At the HSE06 (relaxed in HSE06) level, missing oxygen atom in amorphous In-Al oxide with an In-to-Al atomic ratio of 2:1 (Fermi level at the conduction band minimum, against ½O2) (remark: a learned potential made the glass; not checked against measurements; some of its traps are shallow in r2SCAN, and may ionise in a larger cell) shows a standard deviation of the formation energy over sites, charge state 0 of 0.54 eV.

At the r²SCAN level, missing oxygen atom in amorphous In-W oxide with an In-to-W atomic ratio of 14:1 (Fermi level at the conduction band minimum, against ½O2) (remark: a learned potential made the glass; not checked against measurements; single trapped electrons weren't searched, and may be lower in hybrids; some of its traps are shallow in r2SCAN, and may ionise in a larger cell; at some sites another trap is over 1 eV lower) shows a standard deviation of the formation energy over sites, charge state 0 of 0.85 eV.

According to HSE06, H_O (one H on an O site) in amorphous In-W-Zn oxide with In:W:Zn = 3:1:2 (Fermi level at the conduction band minimum, against ½O2 and ½H2) (remark: a learned potential made the glass; not checked against measurements; single trapped electrons weren't searched, and may be lower in hybrids) has a standard deviation of the formation energy over sites, charge state +1 of 0.27 eV.

At the HSE06 (relaxed in HSE06) level, an O vacancy in amorphous In-Si oxide (In:Si = 5:1) (Fermi level at the conduction band minimum, against ½O2) (remark: a learned potential made the glass; not checked against measurements) shows a standard deviation of the formation energy over sites, charge state +2 of 0.80 eV.

According to DD-PBE0, a substitutional fluorine impurity (F_O) in an amorphous oxide of Ga and Zn in the atomic ratio 5:1 (Fermi level at the conduction band minimum, against ½F2 and ½O2) (remark: a learned potential made the glass; not checked against measurements) has a standard deviation of the formation energy over sites, charge state +1 of 0.39 eV and a standard deviation of the formation energy over sites, charge state -1 of 0.42 eV.

According to DD-PBE0, interstitial H in amorphous In-Mg-Zn-O with an In:Mg:Zn atomic ratio of 3:1:2 (Fermi level at the conduction band minimum, against ½H2) (remark: a learned potential made the glass; not checked against measurements) has a standard deviation of the formation energy over sites, charge state +1 of 0.25 eV and a standard deviation σ of the site-resolved formation energies at charge -1 (hydridic H only at charge -1) of 0.32 eV.

At the r²SCAN level, interstitial Cl in amorphous In-Ga-Zn-O with an In:Ga:Zn atomic ratio of 1:1:2 (Fermi level at the conduction band minimum, against ½Cl2) (remark: a learned potential made the glass; not checked against measurements) shows a standard deviation of the formation energy over sites, charge state -1 of 0.41 eV.

According to r²SCAN, a-In-Si-O (In:Si = 14:1) containing an H_i defect (Fermi level at the conduction band minimum, against ½H2) (remark: a learned potential made the glass; not checked against measurements) has a standard deviation of the formation energy over sites, charge state +1 of 0.15 eV and a standard deviation σ of the site-resolved formation energies at charge -1 (hydridic H only at charge -1) of 0.27 eV.

According to HSE06 (relaxed in HSE06), a substitutional chlorine impurity (Cl_O) in an amorphous oxide of Ga and Zn in the atomic ratio 1:1 (Fermi level at the conduction band minimum, against ½Cl2 and ½O2) (remark: a learned potential made the glass; not checked against measurements; some of its traps are shallow in r2SCAN, and may ionise in a larger cell) has a standard deviation of the formation energy over sites, charge state -1 of 0.44 eV.

According to DD-PBE0, an H at an O vacancy site in amorphous Sn Zn oxide with Sn and Zn in the atomic ratio 1:2 (Fermi level at the conduction band minimum, against ½O2 and ½H2) (remark: a learned potential made the glass; not checked against measurements; some of its traps are shallow in r2SCAN, and may ionise in a larger cell) has a standard deviation of the formation energy over sites, charge state -1 of 0.56 eV.

According to HSE06 (relaxed in HSE06), an O vacancy in amorphous In-Al-Zn oxide (In:Al:Zn = 3:1:2) (Fermi level at the conduction band minimum, against ½O2) (remark: a learned potential made the glass; not checked against measurements; some of its traps are shallow in r2SCAN, and may ionise in a larger cell) has a standard deviation of the formation energy over sites, charge state 0 of 0.83 eV.